Ga2AlB2N5 (R3m) was studied in PET-OMat-S (machine-learned potential), where its polycrystalline shear modulus in the Voigt-Reuss-Hill approximation equals 100.8 GPa, its isotropic Young's modulus in the Voigt–Reuss–Hill (VRH) scheme equals 262.1 GPa, its elastic constant C11 equals 320.1 GPa, its elastic constant C12 equals 197.6 GPa, its elastic constant C13 equals 92.01 GPa and its elastic constant C33 equals 583.5 GPa.